| Formula | Symmetry | Theory | Remark | Dissociative adsorption barrier of gas-phase CO₂ (MLIP, on MLIP-relaxed structures) [eV] |
|---|---|---|---|---|
| (0001) intermetallic Li₂Pt₂In surface | R-3m, no. 166 | PET-MAD, on structures that it relaxed and DFT didn't | on (0001), with the saddle 0.78 eV below the gas | 0.00 |